When Zr7N8 [P-1] is calculated with DFT-r2SCAN, the negative of the reaction energy with solid Cu is 0.00 eV per Cu atom and the first-stage gravimetric Cu uptake capacity is 0.0 %.
We ran HSE06 + spin-orbit coupling on the In0.8125Al0.1875As/In0.8125Al0.1875As0.0625P0.9375 heterojunction, pseudomorphic on In0.75Al0.25As(001) and found that its barrier height for electrons going from In0.8125Al0.1875As to In0.8125Al0.1875As0.0625P0.9375 is 0.425 eV, its barrier height for holes going from In0.8125Al0.1875As to In0.8125Al0.1875As0.0625P0.9375 is 0.284 eV, its calculated energy gap of In0.8125Al0.1875As is 0.723 eV and its calculated energy gap of In0.8125Al0.1875As0.0625P0.9375 is 1.43 eV.
When phosphorene monolayer on a Ga(010) electrode is calculated with r2SCAN+rVV10 with HSE06 band edges (remark: the sheet didn't stay whole; this method failed a lab check: a barrier's change between two contacts, against spectra), the n-type Schottky barrier height is 0.692 eV and the p-type Schottky barrier height is 0.825 eV.
We ran r2SCAN+rVV10 with HSE06 band edges on a cubic LaTe(100) contact to tetragonal Ba2HfS4(001) (remark: this method failed a lab check: a barrier's change between two metals on one substrate) and found that its n-type Schottky barrier height is -0.619 eV and its p-type Schottky barrier height is 2.24 eV.
We ran HSE06 with r2SCAN's spin-orbit shift on CdCl2 on ZrSe3 and found that its calculated energy gap of ZrSe3 is 1.22 eV and its calculated energy gap of CdCl2 is 5.39 eV.
We ran DFT-r2SCAN on a HfSi contact on BP(001) and found that its interfacial energy is 1.47 J m⁻².
When FeCo8 [I4/mmm] is calculated with DFT-r2SCAN, the formation enthalpy is 0.0 eV per atom.
When WSSe monolayer (S side down) on a Fe(110) electrode is calculated with r2SCAN+rVV10, the W_ad (unrelaxed) is 1.35 J m⁻², the interfacial spacing is 2.17 angstrom, the work function Φ of the contact is 5.06 eV and the vacuum level shift on adding the 2D layer is -1.10 eV.